[PBEsol on r2SCAN geometries] amorphous Ni50Ta50 with one Ni atom replaced by Bi, site-averaged (remark: the same calculation in r2SCAN missed its lab check; a learned potential made the glass; some hops end in hardly any well; only 1 site gave a value; sites were chosen for an easy hop of the host's atom): excess activation energy of vacancy-mediated hopping over Ni's own (hop barrier difference less vacancy binding) = -0.01 eV
[PBEsol on r2SCAN geometries] Pt on Ni's site in amorphous Ni60Nb40, mean over sites (remark: the same calculation in r2SCAN missed its lab check; a learned potential made the glass; only 2 sites gave a value; sites were chosen for an easy hop of the host's atom): excess activation energy of vacancy-mediated hopping over Ni's own (hop barrier difference less vacancy binding) = -0.15 eV